First-principles data

Compound  Space group  Method  Result  observed
pentacopper silicide  P-62m  r²SCAN  D_calc 8.31 g/cc; energy relative to the most stable decomposition products 15 meV/atom; cohesive energy 4.08 eV per atom; total density of states (TDOS) at E_F 0.31 per eV per atom  Cu5Si (cubic, P4332): density 7.9 g/cm³
copper titanate  P-1  r2SCAN+U  D_calc 5.01 g/cc; energy relative to the most stable decomposition products 55 meV/atom  -